- GeH(GeH3)(SiH3)-GeH3 + H2O2 reaction in water (Ge-Ge bond oxidation, SiGe cluster model), one-step oxidation pathway at c_etchant = 1 M, model with 3 additional explicit H₂O: ωB97M-V/SMD//B3LYP-D4 (remark: this method missed its lab check) electronic energy of the transition state relative to the separated reactants (2 Ge-O bonds form, Ge-Ge breaks and O-O breaks) 118.8 kJ/mol
- HCl-mediated oxidation of the Ge-H linkage of cluster GeH2(SiH3)-H (SiGe model) by H2O2 in H2O, 3 extra waters included explicitly, relative to the preassociated etchant at 1 M, single-step oxidation path: ωB97M-V/SMD//B3LYP-D4 (remark: this method missed its lab check; probably too high, as this functional overestimates saddles with a long O-O bond) electronic energy of the transition state relative to the separated reactants (Ge-O forms, H-O forms, Ge-H breaks and O-O breaks) 94.4 kJ/mol